First-principles data

Calculations on GaInAg$_2$Sr in Imm2, No. 44 with PET-OMat-S (machine-learned potential) yield a bulk modulus B of 47 GPa. With GGA-PBEsol, we obtain for the (001) face of ZrZn$_2$Ge$_2$ in Cmcm, No. 63 (slab thickness = 9.5 Å) a mean density of states in a window of roughly ±0.2 eV centred on E$_F$ of 0.490 states/eV per atom. Calculations on AlGaSbP in Pm, No. 6 with r2SCAN meta-GGA (remark: doubtful: it includes the strain energy of another functional's geometry) yield a mixing energy relative to GaAlSb$_2$ and GaAlP$_2$ in the R3m structure of 74.38 meV atom⁻¹. With TM, we obtain for Al$_2$PdPtLa in P4/nmm, No. 129 a mean density of states in a window of roughly ±0.2 eV centred on E$_F$ of 0.745 states/eV per atom. Calculations on SnBa$_2$Te$_3$ in C2/c, No. 15 with SOGGA (remark: doubtful: it includes the strain energy of another functional's geometry) yield an E$_{form}$ of -1.2 eV/atom. Calculations on TiV3N2 in Imma with PBEsol+DMFT yield a maximum dynamically screened moment of a d shell in the paramagnetic state of 0.292 μB, a largest instantaneous d-shell moment m$_{inst}$ of 1.865 μB and a m*/m$_{band}$ of 1.363. Calculations on Ge on the Sn site in Sn$_2$AuLa$_5$ in Pbam, No. 55 (substituted fraction x = 1/8) with BEEF-vdW yield a mean density of states in a window of roughly ±0.4 eV centred on E$_F$ of 1.124 states/eV per atom. Calculations on the (110) surface of Hf5Te4 in I4/m (22.5 Å film) with HSE03 yield a WF of 3.5 eV. With r²SCAN+rVV10, we obtain for the (11-20) face of NiRhRu$_4$ in P3m1, No. 156 (slab thickness = 6.7 Å) a WF of 4.6 eV. With r2SCAN meta-GGA, we obtain for the (0001) face of Te in P3$_1$21, No. 152 (slab thickness = 6.0 Å) a VBM depth below vacuum of 5.9 eV. Measurements on Te (P3121) find an ionisation energy of 4.9 eV (photoemission threshold). Calculations on the (10-11) face of Sn$_4$AgRh$_2$ in R-3m, No. 166 (slab thickness = 10.9 Å) with r2SCAN meta-GGA yield an average distance from each atom to its closest neighbor of 2.676 Å, an extent of the slab's atomic coordinates along the surface normal of 9.446 Å and a min. internuclear distance of 2.612 Å. With optB88-vdW, we obtain for the (11-20) face of ZrNaS$_2$ in R-3m, No. 166 (slab thickness = 7.2 Å) a mean density of states in a window of roughly ±0.2 eV centred on E$_F$ of 0.391 states/eV per atom. Calculations on RhTa$_8$ in I4/mmm, No. 139 with PET-OMat-S (machine-learned potential) yield a V/N of 18 Å³/atom. With r²SCAN+D3(BJ), we obtain for neutral antisite tantalum on the tellurium sublattice (next to 3 Ta) in HfTaS2Te2 in P3m1 (24-atom cell) a mean density of states in a window of roughly ±0.4 eV centred on E$_F$ of 0.375 states/eV per atom. Calculations on Ir$_3$Mn in P-6m2, No. 187 with GGA-PBEsol yield a unit-cell parameter a of 2.683 Å, a cell length c of 8.480 Å, a density of 19.83 g/cm3, an average distance from each atom to its closest neighbor of 2.553 Å and a min. internuclear distance of 2.509 Å. With r2SCAN meta-GGA, we obtain for the (11-20) face of NiCo$_2$Ru in P-6m2, No. 187 (slab thickness = 7.7 Å) a magnetization M of 1.4 Bohr magnetons per atom. With HSE06 hybrid DFT, we obtain for the (001) face of CuZr$_4$Se$_4$S$_4$ in F-43m, No. 216 (slab thickness = 5.2 Å) a theoretical bandgap of 0.0 eV. With HSE06 hybrid DFT, we obtain for the (10-10) face of Ga$_2$Ni$_3$Mn in P-3m1, No. 164 (slab thickness = 14.0 Å) a magnetization M of 0.8 Bohr magnetons per atom. Calculations on a neutral Se interstitial in NaAuPbSe2 in P-1 (30-atom cell, from the pure elements) with HSE06 hybrid DFT (remark: doubtful: it includes the strain energy of another functional's geometry) yield a defect formation energy of 1.1 eV. Calculations on Al$_3$Co$_3$Ta$_2$ in P-4m2, No. 115 with GGA-PBEsol yield a magnetization M of 0.2 Bohr magnetons per atom. With HISS+SOC, we obtain for the (100) face of SnIn$_2$Rh$_2$ in P4/mbm, No. 127 (slab thickness = 7.1 Å) a WF of 4.6 eV. With HSE06 hybrid DFT, we obtain for CdPb$_5$S$_6$ in C2/m, No. 12 a theoretical bandgap of 1.3 eV. Calculations on Ta in Im-3m with GGA-PBEsol yield a mean density of states in a window of roughly ±0.2 eV centred on E$_F$ of 1.330 states/eV per atom and a mean carrier speed at the Fermi energy of 6.051 10⁵ m/s. Calculations on Au on the Ag site (site 3 of 3) in AgCo in P-3m1, No. 164 (x_Au = 4.17%) with GGA-PBEsol yield a unit-cell parameter a of 2.680 Å, a cell length c of 26.34 Å, a mean dopant–neighbour distance over the 12 closest atoms of 2.756 Å and a volumetric strain based on volume per atom of 0.120 %.